First-principles data

Zn3Al3Si2TaO14 (P321, no. 150) by GW (G0W0 from HSE06) -> calculated smallest direct gap 6.433 eV
MgNb2B6 (P6/mmm, no. 191) by HSE -> density of states within about 0.2 eV of the Fermi level 0.126 states/eV per atom